Calculated properties

When the point defect Li_{Fe} (8-fold site) in Fe₅Si₃ in P6₃/mcm (with 10% lithium) is calculated with DFT (r2SCAN) (remark: doubtful), the DOS within ~0.4 eV of E_F is 0.588 states/eV per atom, the spin polarisation in the vicinity of the Fermi level is -47.07 %, the total spin magnetic moment of the cell is 14.01 Bohr magnetons and the largest on-site spin moment is 2.085 Bohr magnetons.
We ran MVS on YAlGe in I4/mmm and found that its DOS within ~0.4 eV of E_F is 0.326 states/eV per atom.
When Ag₈As in I4/mmm is calculated with DFT-PBEsol, the DOS within ~0.4 eV of E_F is 0.296 states/eV per atom.
When the point defect Fe_{V} (site 1 of 4) in ordered Zr₀.₂₅Ti₀.₇₅V₂ in P3m1 (1 out of 24) is calculated with vdW-DF3-opt1, the DOS within ~0.4 eV of E_F is 1.660 states/eV per atom.
We ran DFT (r2SCAN) on the point defect Ti_{V} (site 2 of 3) in Ba₅V₅O₁₄ in P-3m1 (1 out of 5) (remark: doubtful: the run may have ended in a false, metastable or unconverged electronic or spin state) and found that its DOS within ~0.4 eV of E_F is 0.281 states/eV per atom and its spin polarisation in the vicinity of the Fermi level is 92.74 %.
We ran vdW-DF-cx on a neutral La vacancy (13-fold site) in CaLa2Zn in P4mm (32-atom cell) and found that its DOS within ~0.4 eV of E_F is 1.144 states/eV per atom.
We ran DFT (r2SCAN) on the neutral point defect Cᵢ in Mg₃Y₃IrZn₂ in P31m (supercell of 27 atoms) and found that its DOS within ~0.4 eV of E_F is 0.758 states/eV per atom.
We ran DFT-PBEsol on the neutral point defect V_{Sc} (site 2 of 3) in Sc₃MoN₄ in P2/c (supercell of 32 atoms) and found that its DOS within ~0.4 eV of E_F is 0.237 states/eV per atom.
We ran BEEF-vdW on Rh substituting for Ir (site 1 of 3) in MgSc6Ir5 in C2/m (1 in 10) and found that its DOS within ~0.4 eV of E_F is 0.410 states/eV per atom.
When Hf₃Ta₄C₇ in P-1 is calculated with hybrid DFT (HSE06), the DOS within ~0.4 eV of E_F is 0.224 states/eV per atom.
When the point defect Se_{Cl} in Rb₂WF₄Cl₂ in C2/m (1 out of 8) is calculated with hybrid DFT (HSE06), the DOS within ~0.4 eV of E_F is 0.111 states/eV per atom.
When the point defect Hf_{Sc} in ScSi₂ in C2/c (1 out of 16) is calculated with hybrid DFT (HSE06), the DOS within ~0.4 eV of E_F is 0.306 states/eV per atom.
When the neutral point defect Oᵢ in SnGe₁₁ in Pm (supercell of 24 atoms) is calculated with optB88-vdW, the DOS within ~0.4 eV of E_F is 0.063 states/eV per atom.
We ran DFT-PBEsol on ScMn₃S₄ in Pm-3m (remark: not the ground state) and found that its DOS within ~0.4 eV of E_F is 0.529 states/eV per atom, its spin polarisation in the vicinity of the Fermi level is -34.51 %, its G_VRH is 43.02 GPa, its isotropic Young's modulus in the Voigt–Reuss–Hill (VRH) scheme is 107.5 GPa, its frequency of the highest optical mode at Γ in the computed cell is 351.2 cm^-1 and its largest on-site spin moment is 3.943 Bohr magnetons.
We ran MVS on the point defect Ta_{Hf} in ordered Hf₀.₅Zr₀.₅N in P-6m2 (with 12.5% tantalum) and found that its DOS within ~0.4 eV of E_F is 0.252 states/eV per atom.
When the neutral point defect V_{Mo} (site 2 of 2) in WMo₂SnS₈ in P3m1 (supercell of 36 atoms) is calculated with r2SCAN+rVV10, the DOS within ~0.4 eV of E_F is 0.105 states/eV per atom.